Simulation summary

r2SCAN+D4 gives SCl₃F₃ [I4̄] a cell volume per atom of 24.9 Å³ per atom. r2SCAN+rVV10 gives BaMn₂As₂ [P3̄m1] a cell volume per atom of 24.7 Å³ per atom. DFT-r2SCAN gives HgP₂N₄ [I4̄] a cell volume per atom of 11.9 Å³ per atom. r2SCAN+rVV10 gives La5Sn3 [P63/mcm] a cell volume per atom of 34.2 Å³ per atom.